Simulation summary

* dissociative electron ionisation of an isolated NiOCl molecule giving neutral NiO, Cl⁺ and 2 outgoing electrons: CCSD(T)//ωB97X-D3(BJ) (remark: not checked against measurements; some of this molecule's thresholds have a large triples correction) thermodynamic threshold energy at 0 K 16.45 eV
* freestanding anatase (I41/amd) TiO$_{2}$ (101) slab with 4 cation layers, double-sided adsorption, 5 H$_{2}$O per side per (2×1) cell of 39 Å²: r2SCAN on r2SCAN+rVV10 geometries (remark: not checked against measurements; some molecules are loosely bound and turn easily; sensitive to the arrangement of H) absolute electrostatic potential energy difference between the vacuum regions on either side of the slab 0.02 eV
* a-Al$_{2}$O$_{3}$ slab with 7.2 surface OH per nm², reaction phenol → OPh* + H* (by O-H scission), supercell area 1.11 nm², p$_{gas}$ = 10 Pa: transition-state theory on r2SCAN+rVV10 (remark: this method missed its lab check on sticking probabilities; a lower path may exist; includes a surface proton's move; one patch of a glass that a learned potential made; the product can fall back, so it assumes a further step that takes 1 s; the slab has a lower form; with estimated vibrations) log10(r$_{net}$ / s⁻¹) per site at 150 °C, competing reactions neglected -1.4, log10(r$_{net}$ / s⁻¹) per site at 250 °C, competing reactions neglected -3.0, log10(r$_{net}$ / s⁻¹) per site at 350 °C, competing reactions neglected -4.8, log10(r$_{net}$ / s⁻¹) per site at 450 °C, competing reactions neglected -6.1
* La_Al at the 180° (10$\bar{1}$0) domain wall in wurtzite AlN, inversion domain boundary of zigzag IDB* type, charge state 0, wall area per defect 93 Å², wall advancing as a flat plane: LDA on r2SCAN+rVV10 geometries (remark: not checked against measurements) energy barrier for the domain wall to step through the defect in the easier direction 3.278 eV, activation energy of the single wall step that crosses the defect, taken in the harder direction 3.341 eV, overall energy barrier for the domain wall to pass the defect, easier direction 3.394 eV, overall DW propagation barrier across the defect site (harder direction) 3.437 eV, DW migration barrier, defect-free, same wall area 2.976 eV
* aluminum nitride (AlN) (P6$_{3}$mc), Mg on Al's site at the threading edge (a-type) dislocation, Burgers vector 1/3⟨11-20⟩, line along [0001], glide plane (1-100), core structure: 4 ring, one defect per 10.0 Å of line: r2SCAN (remark: not checked against measurements) core-site defect level (0/-1) above bulk E$_{v}$ 0.91 eV, (0/-1) transition level above the bulk valence band maximum for the defect in bulk material 0.30 eV
* vitreous Si$_{4}$O$_{5}$N$_{2}$, reaction Si-O + H2O → Si-OH + H-O of one molecule with one Si-O bond, for one 1.65 Å Si–O bond selected for low transition-state energy, attacked Si coordinated by 2 O and 2 N, leaving O by 2 Si, Si–O–Si angle 91°: r2SCAN+rVV10 (remark: a learned potential made the glass; the highest of 2 saddles) transition-state ΔZPE with respect to the free molecule and the bare glass 0.04 eV
* thermal ALD of RhAl on Al/Rh-terminated RhAl(110) from [RhCl(CO)2]2, then AlH3(N(CH3)3), doses: 10 Pa for 2 s then 100 Pa for 10 s, with 5 s purges: a mean-field microkinetic model on rev-vdW-DF2 (worse than guessing on published processes) (remark: this model missed its lab check; growth from the precursor alone may be false; the model has no sink for the precursor's carbon, so any that stays limits growth; unlimited, CVD-like growth from an endless supply of gas, off the film's composition, with solid C favoured; the amount may depend on the film's assumed reach; the co-reactant alone keeps depositing its own metal) net growth per cycle (GPC) of Al at 200 °C 18000 atoms/nm², net growth per cycle (GPC) of Rh at 200 °C 38 atoms/nm², net growth per cycle (GPC) of Al at 300 °C 1.4e+06 atoms/nm², net growth per cycle (GPC) of Rh at 300 °C 46 atoms/nm²
* gas-phase reaction HfCpCl3 + SiH3OH → Hf(OSiH3)CpCl2 + HCl, second reactant: a molecular model of a lone silanol, in its smallest model; surface modeled: silica: transition-state theory with Eckart tunneling on ωB97M-V//ωB97X-D3(BJ) (remark: not checked against measurements) log10(k$_{∞}$/cm³ molecule⁻¹ s⁻¹) at 100 °C -16.9, log10(k$_{∞}$/cm³ molecule⁻¹ s⁻¹) at 200 °C -16.6, log10(k$_{∞}$/cm³ molecule⁻¹ s⁻¹) at 300 °C -16.4, log10(k$_{∞}$/cm³ molecule⁻¹ s⁻¹) at 400 °C -16.3
* O vacancy in the vicinity of the a-InGa$_{3}$Zn$_{2}$O$_{8}$/a-Al$_{2}$O$_{3}$ interface, 1.3 Å into the amorphous Al2O3 from interface 2, total charge +1, reaction: H in the O vacancy → the vacancy + H on a nearby anion: HSE06 (remark: one path at one site in one model; not checked against measurements) forward barrier height 1.84 eV, barrier height for the reverse reaction 0.90 eV, ΔE = E$_{final}$ − E$_{initial}$ 0.94 eV
* AlH$_{2}$Cl* -> AlH$_{2}$* + Cl* on γ-TiAl(110) with Al termination: harmonic transition-state theory on rev-vdW-DF2 (remark: this method missed its lab check on barriers) log10 of the reverse reaction rate per site in s⁻¹ at unit coverages and 300 °C 11.7, base-10 logarithm of the reactive sticking coefficient at 300 °C 0.0
* SiH$_{2}$Cl$_{2}$(ads) on C54-TiSi$_{2}$(111) (Si-term., 8.8 Br/nm² preadsorbed), 1.36 nm² of surface per periodic cell: rev-vdW-DF2 (remark: the surface itself rearranges; the layer rearranges into a lower form than its reference; the search may have missed a lower arrangement of the layer; may include a further rebuilding of the surface; the layer is metastable) largest Cl-Si bond length inside the adsorbate 2.06 Å, r(Si–H) within the adsorbate 1.48 Å
* MoS$_{2}$/CuInP$_{2}$Se$_{6}$ heterostructure (monolayer on polar monolayer), commensurate 2×2 on 1×1 cell with the polar layer strained, its dipole moment away from MoS$_{2}$, contact on the side without Cu: r2SCAN+rVV10 (remark: not checked against measurements) valence band maximum relative to the vacuum above (at Γ in the supercell's folded zone) -5.968 eV, layer-resolved VBM weight (layer 1, numbered bottom to top) 100 %, layer-resolved VBM weight (layer 2, numbered bottom to top) 0.00 %, conduction-band minimum (CBM) at Γ in the folded zone, measured from the upper vacuum level -4.459 eV, proportion of the conduction-band-edge state localised in layer 1 from the bottom 98 %, proportion of the conduction-band-edge state localised in layer 2 from the bottom 2 %